crystal  space group  system  theory  remark  result
antipolar orthorhombic (Pbca) HfO2  -  clamped to the polar phase's (111) plane at +3% biaxial strain, in its own lowest orientation  HSE06 on r²SCAN+rVV10 geometries  not checked against measurements  highest filled level relative to the polar Pca21 film's (aligned at the anions) -0.04 eV; lowest empty level relative to the polar Pca21 film's (aligned at the anions) -0.31 eV
LiNbO3  No. 161  LiNbO3-type crystal, [0001] compressive loading, cell otherwise free to relax  r2SCAN  -  true compressive stress (at 12% compressive strain) 25.4 GPa; true compressive stress (at 14% compressive strain) 29.8 GPa; true compressive stress (at 16% compressive strain) 34.2 GPa
gaseous In(OAc)2⁻  -  singlet, anion of: bis(acetato)indium  ωB97X-D3(BJ)  -  shortest In-O distance (center to ligand) 2.327 Å; longest In-O distance (center to ligand) 2.654 Å; smallest O-In-O angle 53 degrees; largest O-In-O angle 120 degrees
amorphous In-Ga-Zn oxide (In:Ga:Zn = 1:4:1)  -  Ga atom (neighbours O at 1.91, 1.92, 1.94, 1.99, 2.11 and 2.26 Å; nearest metal Ga at 3.08 Å; 4.85 Å from the defect) at an O vacancy (charge +1; the missing O was bonded to 1 In, 2 Ga and 1 Zn; nearest metals Ga at 1.7 Å, Zn at 2.0 Å, Ga at 2.3 Å, In at 2.4 Å and Ga at 3.5 Å)  HSE06 on r²SCAN geometries  a learned potential made the glass; this form is never the stable one in HSE06  net s spin on the atom (in its PAW sphere) 0.002 electrons; net p spin on the atom (in its PAW sphere) 0.001 electrons; net d spin on the atom (in its PAW sphere) 0.001 electrons
GaSb  No. 216  90° Lomer dislocation, Burgers vector 1/2⟨110⟩, line along ⟨110⟩, glide plane (001), core structure: 5/7 ring, dipole array with cores 22 Å apart  r2SCAN  not checked against measurements; the crystal between the cell's cores is strongly sheared  lowest change in an atom's Voronoi volume from the bulk (at the Ga core) -10.8 %; highest change in an atom's Voronoi volume from the bulk (at the Ga core) 21.2 %
H3PO4 attack on a Si(OSiH3)2Cl-OSiH3 cluster representing SiO2 with Si–O bond rupture in aqueous medium  -  3 added explicit waters, c(etchant) = 1 mol/L, along the associative path  r²SCAN-D4/SMD//B3LYP-D4  this method missed its lab check; the change with temperature is unreliable  log10 of the Eyring rate per bond in s⁻¹ (80 °C, 1 mol/L of etchant) 0.7; log10 of the Eyring rate per bond in s⁻¹ (160 °C, 1 mol/L of etchant) 0.6
amorphous In-Ga-Zn oxide (In:Ga:Zn = 2:1:1)  -  O atom (bonded to 1 In and 2 Ga at 1.83 to 2.13 Å), defect-free, quenched sample 6  r²SCAN with semicore states  such values missed their lab check; a learned potential made the glass  quadrupole coupling C_Q of ¹⁷O 5.20 MHz
amorphous indium-zinc oxide (1:2 In:Zn)  -  O vacancy (charge +1; the missing O was bonded to 4 Zn; nearest metals Zn at 1.9 Å, Zn at 1.9 Å, Zn at 2.0 Å, Zn at 2.4 Å and Zn at 3.4 Å)  HSE06  not checked against measurements; a learned potential made the glass; it may ionize in a larger cell  energy relative to the mean of the two neighbouring charge states (positive if this form is never stable) 0.42 eV